Calculated properties

L12 ScAl3 (Pm-3m)
functional: r2SCAN
mass density: 3.07 g cm⁻³
E_compound − E_competing phases: -81 meV atom⁻¹
cohesive energy (E_coh): 4.18 eV/atom
DOS(EF): 0.31 per eV per atom
lab value: density 3.032 g/cm³ (X-ray density)

monoclinic InY3Na4O8 (C2)
functional: r2SCAN
mass density: 4.73 g cm⁻³
E_compound − E_competing phases: 23 meV atom⁻¹
cohesive energy (E_coh): 5.35 eV/atom

cubic RuSr2H6 (Fm-3m)
functional: r2SCAN
mass density: 4.29 g cm⁻³
E_compound − E_competing phases: -260 meV atom⁻¹
cohesive energy (E_coh): 3.36 eV/atom
lab value: density 4.25 g/cm³ (fluorite-type metal lattice)

hexagonal chromium disilicide
functional: r2SCAN
mass density: 5.17 g cm⁻³
E_compound − E_competing phases: 21 meV atom⁻¹
cohesive energy (E_coh): 4.52 eV/atom
lab value: density 4.99 g/cm³ (298 K, X-ray density)

CsSrPd3Sb3 (C2/m)
functional: r2SCAN+rVV10
mass density: 7.07 g cm⁻³
E_compound − E_competing phases: 41 meV atom⁻¹
cohesive energy (E_coh): 3.76 eV/atom
DOS(EF): 0.43 per eV per atom

orthorhombic Er2Se2S (Immm)
functional: r2SCAN+rVV10
mass density: 6.58 g cm⁻³
E_compound − E_competing phases: 28 meV atom⁻¹

3R-molybdenum(IV) sulfide (R3m)
functional: r2SCAN+rVV10
mass density: 4.91 g cm⁻³
E_compound − E_competing phases: -259 meV atom⁻¹
cohesive energy (E_coh): 5.04 eV/atom
lab value: density 5.0098 g/cm³ (3R, single crystal); MoS2 (P63/mmc): cohesive energy 5.13 eV per atom (heats of formation)

hexagonal Rh3HfB4 (P63/m)
functional: r2SCAN
mass density: 10.31 g cm⁻³
E_compound − E_competing phases: 90 meV atom⁻¹
cohesive energy (E_coh): 6.52 eV/atom
DOS(EF): 0.26 per eV per atom

monoclinic SrSiN2 (P21/c)
functional: r2SCAN
mass density: 4.33 g cm⁻³
E_compound − E_competing phases: -90 meV atom⁻¹
cohesive energy (E_coh): 5.40 eV/atom

trigonal Zn2EuAs2 (P-3m1)
functional: r2SCAN+rVV10
mass density: 6.75 g cm⁻³
E_compound − E_competing phases: -80 meV atom⁻¹
cohesive energy (E_coh): 3.20 eV/atom
DOS(EF): 0.11 per eV per atom

rhombohedral SmTlSe2 (R-3m)
functional: r2SCAN+rVV10
mass density: 7.16 g cm⁻³
E_compound − E_competing phases: -49 meV atom⁻¹
lab value: SmTlSe2 (monoclinic): density 6.94 g/cm³ (X-ray)

tetragonal Ni6SbTe2 (I4mm)
functional: PBEsol
mass density: 9.09 g cm⁻³
DOS(EF): 0.75 per eV per atom